Computed values

Within rev-vdW-DF2, *NH3 + *F → *NH2 + *HF on Ir(111) is found to have a TS N···H distance (bond cleavage) of 1.88 Å, a forming H-F bond distance at the TS of 0.96 Å, a ν_imag of the transition state (magnitude, slab frozen) of 242 cm^-1, a net Bader charge on the adsorbate in the activated complex of -0.30 e and a ΔE_ZPE‡ for the forward reaction of -0.11 eV.

the surface reaction CH3NH2_ads → CH3NH_ads + H_ads on single-crystal Ru(10-15) was studied in rev-vdW-DF2, where its TS N···H distance (bond cleavage) equals 1.43 Å, its ν_imag of the transition state (magnitude, slab frozen) equals 1159 cm^-1, its net Bader charge on the adsorbate in the activated complex equals -0.11 e and its ΔE_ZPE‡ for the forward reaction equals -0.18 eV.

the reaction Mo(N(CH3)2)(NH)* → Mo(HN(CH3)2)N* on Mo/N-terminated β-Mo2N(001) was studied in rev-vdW-DF2, where its TS N···H distance (bond cleavage) equals 1.24 Å, its forming N-H bond distance at the TS equals 1.43 Å, its ν_imag of the transition state (magnitude, slab frozen) equals 1476 cm^-1, its net Bader charge on the adsorbate in the activated complex equals -0.37 e and its ΔE_ZPE‡ for the forward reaction equals -0.13 eV.

Within rev-vdW-DF2, the reaction Ti(N(CH3)2)(NH2)* → Ti(N(CH3)2)(NH)* + H* on N/Ti-terminated TiN(100) (remark: the barrier may be too low, as DFT didn't follow the whole path) is found to have a TS N···H distance (bond cleavage) of 1.44 Å, a ν_imag of the transition state (magnitude, slab frozen) of 1228 cm^-1, a net Bader charge on the adsorbate in the activated complex of -0.22 e and a ΔE_ZPE‡ for the forward reaction of -0.15 eV.

Within rev-vdW-DF2, the reaction CHNH2* → CHNH* + H* on Hf/N-terminated HfN(100) is found to have a TS N···H distance (bond cleavage) of 1.35 Å, a ν_imag of the transition state (magnitude, slab frozen) of 1171 cm^-1, a net Bader charge on the adsorbate in the activated complex of -0.98 e and a ΔE_ZPE‡ for the forward reaction of -0.18 eV.

the elementary step NH3* → NH2* + H* on NH-covered Rh(111) with 6.0 preadsorbed NH per nm² (1.01 nm² surface supercell) was studied in rev-vdW-DF2, where its TS N···H distance (bond cleavage) equals 1.74 Å, its ν_imag of the transition state (magnitude, slab frozen) equals 460 cm^-1, its net Bader charge on the adsorbate in the activated complex equals -0.22 e and its ΔE_ZPE‡ for the forward reaction equals -0.23 eV.

Ta(NH3)Cl4* dissociation to Ta(NH2)Cl4* + H* over ε-TaN(10-11) with N termination was studied in rev-vdW-DF2, where its TS N···H distance (bond cleavage) equals 1.49 Å, its ν_imag of the transition state (magnitude, slab frozen) equals 1349 cm^-1, its net Bader charge on the adsorbate in the activated complex equals -0.88 e and its ΔE_ZPE‡ for the forward reaction equals -0.23 eV.

the reaction NH3* + I* → NH2* + HI* on Si-terminated ZrSi2(021) (axes c < a < b) was studied in rev-vdW-DF2, where its TS N···H distance (bond cleavage) equals 1.68 Å, its forming H-I bond distance at the TS equals 1.74 Å, its ν_imag of the transition state (magnitude, slab frozen) equals 407 cm^-1, its net Bader charge on the adsorbate in the activated complex equals -0.70 e and its ΔE_ZPE‡ for the forward reaction equals -0.19 eV.

the splitting of surface-bound CH2NH into surface-bound CH2N and one hydrogen adatom on the molybdenum/silicon-terminated (110) face of tetragonal MoSi2 was studied in rev-vdW-DF2, where its TS N···H distance (bond cleavage) equals 1.43 Å, its ν_imag of the transition state (magnitude, slab frozen) equals 1431 cm^-1, its net Bader charge on the adsorbate in the activated complex equals -1.22 e and its ΔE_ZPE‡ for the forward reaction equals -0.20 eV.

Within rev-vdW-DF2, the surface reaction CH3NHCH2CH2N(CH3)CH3_ads → CH3N(CH3)CH2CH2NCH3_ads + H_ads on NiSi(111), Ni/Si termination is found to have a TS N···H distance (bond cleavage) of 1.49 Å, a ν_imag of the transition state (magnitude, slab frozen) of 1154 cm^-1, a net Bader charge on the adsorbate in the activated complex of -0.58 e and a ΔE_ZPE‡ for the forward reaction of -0.23 eV.